Simulation summary

HSE06 gives Ti4Co3Ni (Amm2) (remark: doubtful: it includes the strain energy of another functional's geometry) a TiCo–TiNi mixing energy (Cmcm endmembers as reference) of 34.25 meV/atom.